Simulation summary

At the r2SCAN on r2SCAN+rVV10 geometries level, an F atom (in F3S; bonded to S) of reacted SF4 (split into F3S (on Hf and O) and F (on Hf)) on bare monoclinic HfO2(-111) (coverage 0.76 per nm²) (remark: other products may be lower) shows a Bader atomic charge q(F) in the electronic ground state of -0.66 e, a Bader atomic charge q(F) in the core-hole final state, hole charge counted of 0.04 e and an adsorbate's uptake of Bader electrons in response to core ionisation (overstates the charge transfer) of 0.38.